First-principles data

Compound & Space group & Functional & Stiffness matrix element C$_{15}$ [GPa] \\
\hline
indium aluminum chromium oxide (In$_2$AlCrO$_6$) & R3, rhombohedral & r²SCAN+U and HSE06 & -13.7 \\